Computed values

Q: What does transition-state theory on r²SCAN+rVV10 give for one adsorbed Bi atom on an Al(110) substrate (remark: this method missed its lab check on barriers; the prefactor is assumed, and may be tenfold off)?
A: The exchange rate per path with a surface atom at 25 °C is 0.53 s⁻¹, the exchange rate per path with a surface atom at 100 °C is 160 s⁻¹, the exchange rate per path with a surface atom at 250 °C is 100000 s⁻¹ and the exchange rate per path with a surface atom at 400 °C is 3.7e+06 s⁻¹.

Q: What does transition-state theory on PBEsol with r²SCAN+rVV10's prefactor give for a single Ru adatom on the Cu(111) surface alloy with 25 at.% Ti in the outermost layer (remark: not checked against measurements; the added element's arrangement is assumed; the prefactor is assumed, and may be tenfold off)?
A: The exchange rate per path with a surface atom at 25 °C is 4000 s⁻¹, the exchange rate per path with a surface atom at 100 °C is 270000 s⁻¹, the exchange rate per path with a surface atom at 250 °C is 3.2e+07 s⁻¹ and the exchange rate per path with a surface atom at 400 °C is 4.6e+08 s⁻¹.

Task: estimate the transition-state theory on r²SCAN+rVV10 result for one adsorbed Al atom on an Au(100) substrate (remark: this method missed its lab check on barriers; a lower route may have been missed; the prefactor is assumed, and may be tenfold off; only a scale, as the barrier is under 3 kT).
Answer: exchange rate per path with a surface atom at 250 °C 5.8e+11 s⁻¹ and exchange rate per path with a surface atom at 400 °C 1e+12 s⁻¹

Task: estimate the transition-state theory on RPBE with PBEsol's prefactor result for one adsorbed Cr atom on an Rh(110) substrate (remark: the same calculation in r2SCAN+rVV10 missed its lab check on barriers; the prefactor is assumed, and may be tenfold off).
Answer: exchange rate per path with a surface atom at 25 °C 2900 s⁻¹, exchange rate per path with a surface atom at 100 °C 160000 s⁻¹, exchange rate per path with a surface atom at 250 °C 1.5e+07 s⁻¹ and exchange rate per path with a surface atom at 400 °C 1.9e+08 s⁻¹